Simulation summary

Compound; Space group; Case; Method; Remark; Result
NaSrFeF6; P212121; (120) surface; DFT (PBEsol); -; ionization potential 6.3 eV
Sc3Ni7Si4; C2/m; -; DFT (r2SCAN); -; volume 13 Å³/atom
Sm2Rh3Zn; R-3m; -; DFT (r2SCAN); -; formation energy -0.8 eV/atom
ordered Mg0.5Zn0.5S; Pmn2_1; (010) slab; r2SCAN+rVV10; about 0.4 eV less on a face of like energy; "semilocal electron affinity 3.57 eV; semilocal ionisation energy 6.84 eV"
Ba2O5Se; P2_1/c; -; DFT (PBEsol); -; volume 18 Å³/atom
hexagonal Al4SiC4; -; neutral aluminum monovacancy (V_Al); DFT (r2SCAN); -; change of the net moment by a vacancy 1.19 μB
MoCd7Hg8Te8S8; P1; -; r2SCAN+rVV10; -; "largest atomic moment 2.37 μB; magnetisation 0.00 T; lead of parallel spins over the best other order -5 meV per magnetic atom"
BaSrGdNbO6; P21; -; r2SCAN+rVV10; the magnetic order is undecided; "largest atomic moment 6.82 μB; magnetisation 0.55 T; lead of parallel spins over the best other order 0.0 meV per magnetic atom"
Ag8Mg16Al7AsTe32; I-42m; -; HSEsol; -; volume 32 Å³/atom
Ta3HfN6; P2_1/m; -; DFT (r2SCAN); -; formation energy -1.4 eV/atom
kyawthuite (bismuth antimonate); -; neutral oxygen monovacancy (V_O); r2SCAN with the RPA's correction; -; energy of a vacancy of O with the RPA's correction 3.62 eV
HgAg2GeTe2S2; C2; -; hybrid DFT (HSE06); -; "computed least direct gap 0.86 eV; computed band gap with spin-orbit coupling 0.72 eV"
CuSm2Ge2O8; Cm; -; DFT (r2SCAN); 4f moments left out; "largest atomic moment 0.65 μB; magnetisation 0.00 T; lead of parallel spins over the best other order -4 meV per magnetic atom"
GaZr15Si16; C2; -; DFT (LDA); -; "density 5.79 g/cm³; energy above competing phases 66 meV/atom; states at Fermi level 0.29 per eV per atom"
Bi2Pb2La; Cmcm; -; DFT (r2SCAN); -; volume 32 Å³/atom
OsSn7Ag32Se32; Cm; -; hybrid DFT (HSE06); -; computed band gap 0.7 eV